DFT results

According to DFT (r2SCAN), monoclinic B₄C in Cm has an electronic dielectric permittivity ε_el (r2SCAN meta-GGA) of 6.78.
According to DFT (r2SCAN), orthorhombic CuMgInTe₃ in C222₁ has an electronic dielectric permittivity ε_el (r2SCAN meta-GGA) of 8.59.
At the DFT (r2SCAN) level, Sb4O5Br2 in P21/c shows an electronic dielectric permittivity ε_el (r2SCAN meta-GGA) of 5.13.
At the DFT (r2SCAN) level, BaMg2F6 in P4/mmm shows an electronic dielectric permittivity ε_el (r2SCAN meta-GGA) of 2.05.
According to DFT (r2SCAN), monoclinic NaTa₃O₈ in P2₁/c has an electronic dielectric permittivity ε_el (r2SCAN meta-GGA) of 4.54.
At the DFT (r2SCAN) level, monoclinic InAlSeS₂ in Cc shows an electronic dielectric permittivity ε_el (r2SCAN meta-GGA) of 5.40.
According to DFT (r2SCAN), tetragonal ordered Ga₀.₅Al₀.₅P in P4̄m2 has an electronic dielectric permittivity ε_el (r2SCAN meta-GGA) of 8.33.
According to DFT (r2SCAN), orthorhombic Bi₂Te₂S in Pnma has an electronic dielectric permittivity ε_el (r2SCAN meta-GGA) of 18.97.
At the DFT (r2SCAN) level, rhombohedral Sb₂TeBr in R3̄m shows an electronic dielectric permittivity ε_el (r2SCAN meta-GGA) of 15.25.
According to DFT (r2SCAN), chalcopyrite CdSiAs2 in I-42d has an electronic dielectric permittivity ε_el (r2SCAN meta-GGA) of 11.39. Experimentally, it has an electronic permittivity of 11.6 (in the basal plane).
According to DFT (r2SCAN), Zn2GeSiAs4 in I-4 has an electronic dielectric permittivity ε_el (r2SCAN meta-GGA) of 12.11.
According to DFT (r2SCAN), orthorhombic ordered CdSe₀.₇₅S₀.₂₅ in Pmm2 has an electronic dielectric permittivity ε_el (r2SCAN meta-GGA) of 6.26.